First-principles data

Task: estimate the MACE-MPA-0+D3(BJ) (machine-learned potential) result for Zn4Te3S (P-43m).
Answer: energy relative to the composition-weighted average of ZnTe and ZnS in their F4̄3m forms 36.22 meV atom⁻¹